First-principles data

| Compound | Case | Functional | Remark | Result |
|---|---|---|---|---|
| amorphous Al2O3 with 7.2 OH per nm² | tricarbonyl(cycloheptatriene)molybdenum adsorbed on a full inhibitor layer of ethanol (bound by EtOH + OH* → C2H5O* + H2O; 5.4 per nm²), less one molecule per cell,, 1.11 nm² cell | optB88-vdW//r2SCAN+rVV10 | not checked against measurements; one patch of a glass that a learned potential made; the slab has a lower form | molecular adsorption energy, E(surface + molecule) − E(surface) − E(molecule) -1.17 eV |
| amorphous TiO2 film surface with an areal OH density of 4.1/nm² | reaction O-H* + RuO4 → O-RuO3(OH)*, supercell area of 1.46 nm² | r2SCAN+rVV10 | one patch of a glass that a learned potential made | d(H–O) of the new bond in the product 0.97 Å; d(Ru–O) of the new bond in the product 1.91 Å |
| an isolated pair of neutral In and Hg atoms | lowest electronic state found | scalar-relativistic r2SCAN | - | energy of the highest occupied orbital at an internuclear distance of 0.4 Å -3.11 eV; energy of the highest occupied orbital at an internuclear distance of 0.45 Å -6.03 eV; energy of the highest occupied orbital at an internuclear distance of 0.5 Å -4.97 eV; energy of the highest occupied orbital at an internuclear distance of 0.6 Å -2.53 eV; energy of the highest occupied orbital at an internuclear distance of 0.7 Å -3.23 eV; energy of the highest occupied orbital at an internuclear distance of 0.8 Å -4.34 eV |
| Ge-O bond breaking by F⁻(aq) in GeO2 modeled as a Ge(OH)3-OGe(OH)3 cluster | extra explicit waters: 3, etchant: 1 M, mechanism: associative | r2SCAN-D4/SMD//B3LYP-D4 | this method missed its lab check; the change with temperature is unreliable | log10 of the Eyring rate constant per bond (s⁻¹) at 80 °C and 1 M etchant 4.8 |
| (101)-oriented α-cristobalite SiO2 capped with 4.9 NH2 per nm² of surface | reaction aniline → NHPh* + H* (by N-H scission, opening one of the surface's Si-O bonds), supercell area of 1.63 nm² | ωB97M-V//r2SCAN+rVV10 | r2SCAN+rVV10 missed its lab check on barriers; the slab has a lower form; the surface is metastable, as it has a lower form | transition-state energy relative to the adsorbed state 2.28 eV; apparent barrier (transition state vs. separated reactants) 1.53 eV |
| the gas-phase reaction SeH(OiPr) → Se + iPrOH | - | ωB97M-V//PBE0-D3(BJ) | not checked against measurements; the products need a change of spin | ΔH‡_298K for a single step 165.7 kJ/mol; one-step free-energy barrier, ΔG‡, at T = 298 K and p = 1 bar 167 kJ/mol; one-step free-energy barrier, ΔG‡, at T = 500 K and p = 1 bar 167 kJ/mol; one-step free-energy barrier, ΔG‡, at T = 700 K and p = 1 bar 168 kJ/mol |
| bare Ru(0001) | reaction HfCl4 → HfCl3* + Cl* at a full inhibitor layer of pivalic acid (bound by tBuCOOH → C5H9O2* + ½ H2; 3.8 per nm²), less one molecule per cell,, 1.57 nm² cell | optB88-vdW//r2SCAN+rVV10 | not checked against measurements; the inhibitors move aside, over an unknown barrier | energy change of reaction from isolated reactants to adsorbed products -2.09 eV |
| amorphous InGaZnO4 generated with a cooling rate of 270 K/ps | Zn atom (neighbours O at 1.93, 2.00 and 2.04 Å; H at 1.69 Å; nearest metal Zn at 2.83 Å; 1.64 Å from the defect) at an O vacancy holding one H (charge +1; as H on metal; the missing O was bonded to 1 In, 1 Ga and 2 Zn; nearest metals Zn at 1.6 Å, In at 2.2 Å, Zn at 2.6 Å, Ga at 3.1 Å and In at 3.4 Å) | HSE06 on r2SCAN geometries | such values missed their lab check; a learned potential made the glass; includes a lasting rearrangement of the glass; the sign means little, as η is near 1 | ⁶⁷Zn quadrupole coupling constant (C_Q) 14.1 MHz; EFG asymmetry parameter η 0.99 |
| Σ77 (645)[11-2] symmetric tilt grain boundary in CsCl-type RuAl | - | r2SCAN | - | largest interstitial site radius, taken to the nearest atomic centre rather than the atom's surface 2.10 Å |
| amorphous gallium zinc oxide with an atomic Ga:Zn ratio of 2:1 | O atom (bonded to 3 Ga at 1.85 to 2.20 Å), quenched sample no. 2, free of defects | r2SCAN | such values missed their lab check; a learned potential made the glass | nuclear quadrupole coupling constant C_Q of ¹⁷O 4.64 MHz; EFG asymmetry parameter η 0.55 |
| amorphous In-Ga-Zn oxide (In:Ga:Zn = 1:3:2) | O atom (neighbours Ga at 1.85 Å (which has 4 O), Zn at 1.90 Å (4 O), Ga at 2.09 Å (5 O); 3.48 Å from the defect) at an O vacancy (charge +2; the missing O was bonded to 3 Ga; nearest metals Ga at 1.7 Å, Ga at 1.9 Å, Zn at 3.1 Å, Zn at 3.3 Å and Ga at 3.4 Å), 1 eV broadening, energy scale calibrated to ZnO's measured peak | LAK with a full core hole on r2SCAN geometries | not checked against measurements; a learned potential made the glass; includes a lasting rearrangement of the glass | O K-edge absorption cross section at the 1st of 4 peaks 0.97 Mb; absolute height of the 2nd of 4 peaks in the oxygen K-edge absorption spectrum 0.88 Mb; σ_peak (O K-edge XAS, peak 3 of 4) 0.99 Mb; σ_abs at the 4th of 4 O K-edge maxima 0.40 Mb |
| the aqueous conversion of [Cu(NH2OH)(H2O)3]⁺ (tetrahedral, singlet, ligand bound by 1 amine N, protonated at O on N) to [Cu(NH2OH)(H2O)2]⁺ (T-shaped, singlet, ligand bound by 1 amine N, protonated at O on N) | balanced by liquid water; ligand, in any protonation state: hydroxylamine | ωB97M-V/SMD//B3LYP-D4 with 12 explicit outer waters and a learned potential's vibrations | not checked against measurements; unsure by about 10 kJ/mol | standard Gibbs energy difference (products − reactants) at 25 °C 9.0 kJ/mol |